Simulation summary

Ti6Sn2C [P-3m1, No. 164] was studied in r²SCAN, where its reflectivity at 450 nm equals 43 %, its reflectivity at 550 nm equals 46 %, its reflectivity at 633 nm equals 45 % and its reflectivity at 650 nm equals 46 %.